Calculated properties

formula & space group & case & method & result \\
\hline
Sc$_{5}$Bi$_{3}$S (scandium bismuth sulfide) & P6$_{3}$/mcm & (0001) slab, outermost layer Sc$_{3}$Bi$_{3}$, subsurface Sc$_{2}$S and, on the other side, outermost layer Sc$_{2}$S, subsurface Sc$_{3}$Bi$_{3}$ & r2SCAN & mean surface energy γ 0.89 J m-2; mean tensile surface stress τ (in-plane average) 0.7 N/m \\
NaPrTe$_{2}$ (sodium praseodymium telluride) & Fd$\bar{3}$m & (211) slab, outermost layer a half layer of NaPrTe$_{2}$, subsurface NaPrTe$_{2}$ & r²SCAN+rVV10 & mean surface energy γ 0.73 J m-2; filled surface-state level above E$_{v}$ 0.92 eV; mean tensile surface stress τ (in-plane average) 0.0 N/m \\
La$_{2}$Cu$_{2}$GeSi (0001) surface & P$\bar{6}$m2 & outermost layer La, subsurface CuSi and, on the other side, outermost layer CuGe, subsurface La & r2SCAN & mean surface energy γ 1.60 J m-2; mean tensile surface stress τ (in-plane average) 2.1 N/m \\
Ca2Ir2InSn3 & Cm & (100) surface, ending in Ca over InSn and, on the other side, ending in Ca over 2 Sn & r2SCAN & mean surface energy γ 0.79 J m-2; mean tensile surface stress τ (in-plane average) 0.3 N/m \\